Simulation summary

wurtzite AlN (P6_3mc, no. 186), Mg-B pair (Mg_Al–B_Al), q = +1, point group Cs by HSE06 at r2SCAN's lattice -> minimum B-N bond distance at the defect site 1.474 Å